DFT results

| Compound | Symmetry | Functional | B$_{0}$ [GPa] |
|---|---|---|---|
| MgMn3Se2Te2 | P3m1 | PET-OMat-S (machine-learned potential) | 42 |